First-principles data

r2SCAN, harmonic run on BaZn (Pm-3m) finished: min ω_opt(Γ) (r2SCAN, < 0 if imaginary) = 100 cm⁻¹, r2SCAN wavenumber of the highest optical mode at Γ excluding the non-analytical term = 100 cm⁻¹, lowest r2SCAN phonon frequency at zone-boundary points q = G/2 (negative if imaginary) = 38 cm⁻¹, wavenumber of the largest imaginary mode at the r²SCAN level (written as negative, 0 if absent) = 0 cm⁻¹, maximum phonon frequency (r2SCAN) = 100 cm⁻¹, average phonon frequency (r2SCAN) = 69 cm⁻¹
r2SCAN, harmonic run on BiPd3O6 (Cmmm) finished: min ω_opt(Γ) (r2SCAN, < 0 if imaginary) = 83 cm⁻¹, r2SCAN wavenumber of the highest optical mode at Γ excluding the non-analytical term = 603 cm⁻¹, lowest r2SCAN phonon frequency at zone-boundary points q = G/2 (negative if imaginary) = 44 cm⁻¹, wavenumber of the largest imaginary mode at the r²SCAN level (written as negative, 0 if absent) = 0 cm⁻¹, maximum phonon frequency (r2SCAN) = 619 cm⁻¹, average phonon frequency (r2SCAN) = 328 cm⁻¹
r2SCAN+rVV10, harmonic run on K2Na4Zn2O5 (P42/mnm), element: K finished: min ω_opt(Γ) (r2SCAN, < 0 if imaginary) = -32 cm⁻¹, r2SCAN wavenumber of the highest optical mode at Γ excluding the non-analytical term = 720 cm⁻¹, lowest r2SCAN phonon frequency at zone-boundary points q = G/2 (negative if imaginary) = -29 cm⁻¹, wavenumber of the largest imaginary mode at the r²SCAN level (written as negative, 0 if absent) = -32 cm⁻¹, maximum phonon frequency (r2SCAN) = 729 cm⁻¹
r2SCAN, harmonic run on KNa3WO5 (C2/m) finished: min ω_opt(Γ) (r2SCAN, < 0 if imaginary) = 50 cm⁻¹, r2SCAN wavenumber of the highest optical mode at Γ excluding the non-analytical term = 845 cm⁻¹, lowest r2SCAN phonon frequency at zone-boundary points q = G/2 (negative if imaginary) = 26 cm⁻¹, wavenumber of the largest imaginary mode at the r²SCAN level (written as negative, 0 if absent) = 0 cm⁻¹, maximum phonon frequency (r2SCAN) = 858 cm⁻¹, average phonon frequency (r2SCAN) = 313 cm⁻¹
r2SCAN, harmonic run on ZrVMo (Imma) finished: min ω_opt(Γ) (r2SCAN, < 0 if imaginary) = 161 cm⁻¹, r2SCAN wavenumber of the highest optical mode at Γ excluding the non-analytical term = 320 cm⁻¹, lowest r2SCAN phonon frequency at zone-boundary points q = G/2 (negative if imaginary) = 91 cm⁻¹, wavenumber of the largest imaginary mode at the r²SCAN level (written as negative, 0 if absent) = 0 cm⁻¹, maximum phonon frequency (r2SCAN) = 320 cm⁻¹, average phonon frequency (r2SCAN) = 180 cm⁻¹
r2SCAN, harmonic run on Ag3PO4 (P-3m1) finished: min ω_opt(Γ) (r2SCAN, < 0 if imaginary) = 32 cm⁻¹, r2SCAN wavenumber of the highest optical mode at Γ excluding the non-analytical term = 1000 cm⁻¹, lowest r2SCAN phonon frequency at zone-boundary points q = G/2 (negative if imaginary) = 29 cm⁻¹, wavenumber of the largest imaginary mode at the r²SCAN level (written as negative, 0 if absent) = 0 cm⁻¹, maximum phonon frequency (r2SCAN) = 1064 cm⁻¹, average phonon frequency (r2SCAN) = 343 cm⁻¹
r2SCAN+rVV10, harmonic run on InTeS (P21/c) finished: min ω_opt(Γ) (r2SCAN, < 0 if imaginary) = -15 cm⁻¹, r2SCAN wavenumber of the highest optical mode at Γ excluding the non-analytical term = 322 cm⁻¹, lowest r2SCAN phonon frequency at zone-boundary points q = G/2 (negative if imaginary) = -21 cm⁻¹, wavenumber of the largest imaginary mode at the r²SCAN level (written as negative, 0 if absent) = -21 cm⁻¹, maximum phonon frequency (r2SCAN) = 326 cm⁻¹
r2SCAN, harmonic run on Ti2Be17 (R-3m) finished: min ω_opt(Γ) (r2SCAN, < 0 if imaginary) = 224 cm⁻¹, r2SCAN wavenumber of the highest optical mode at Γ excluding the non-analytical term = 825 cm⁻¹, lowest r2SCAN phonon frequency at zone-boundary points q = G/2 (negative if imaginary) = 195 cm⁻¹, wavenumber of the largest imaginary mode at the r²SCAN level (written as negative, 0 if absent) = 0 cm⁻¹, maximum phonon frequency (r2SCAN) = 839 cm⁻¹, average phonon frequency (r2SCAN) = 502 cm⁻¹